Q: What does TASK give for CsScC2S6 (R-3) (remark: doubtful)?
A: The directional harmonic mean hole mass ⟨1/mh*⟩⁻¹ is 1.351 m_e.

Q: What does r2SCAN meta-GGA give for LiYLuF₇ (Amm2)?
A: The frequency of the lowest Γ-point optical mode (negative values denote imaginary frequencies) is -255.7 cm-1, the average ε∞ is 1.997 and the long-wavelength refractive index n∞ averaged over polarisation directions is 1.413.

Task: estimate the r2SCAN meta-GGA result for Zr₃Ti₃Ga₂P (P6̄2m).
Answer: ρph(300 K) in the ab plane 80.66 μΩ·cm, phonon resistivity ρph parallel to c at room temperature 19.32 μΩ·cm, e-ph coupling constant 0.219 and mean free path le of conduction electrons at room temperature 5.679 nm

Task: estimate the mBJ result for InAl₃AsSb₃ (Amm2).
Answer: directional harmonic mean hole mass ⟨1/mh*⟩⁻¹ 0.206 m_e